Calculated properties

compound & space group & functional & heat of formation [eV per atom] \\
\hline
Mg$_{5}$VO$_{6}$ & C2/m & r2SCAN & -2.83 \\
Sr$_{2}$Sc$_{2}$Sn$_{2}$O & I4/mmm & HSE06 & -1.46 \\
YSe3 & Cmcm & rev-vdW-DF2 & -1.27 \\
AgMg$_{2}$GaTe$_{4}$ & I$\bar{4}$ & HSE06 & -0.71 \\